DFT results

Formula & Symmetry & Functional & Result \\
\hline
La$_{3}$Mn$_{2}$N$_{5}$ & Immm & r²SCAN & heat of formation -1.2 eV/atom \\
In$_{2}$CrF$_{4}$ & I4/mmm & r²SCAN+U & interband imaginary permittivity ε″ at 3 eV 0.37; interband imaginary permittivity ε″ at 5 eV 3.0 \\